First-principles data

## (101)-oriented alpha-cristobalite SiO2 with 4.9 Q3 Si-OH surface sites per nm², band of the Si-O stretch of O bonded to In and Si (one mode per cell) at the reacting site after the step O-SiMe3* + InMe3 → O-InMe2* + SiMe4 (earlier: SiMe3(NMe2) binds at O-H and loses NMe2 as HNMe2), simulation cell of 1.6 nm²
rev-vdW-DF2 results
remark: such values missed their lab check in r2SCAN+rVV10; the product may have lower forms
harmonic vibrational wavenumber ν̃: 974 1/cm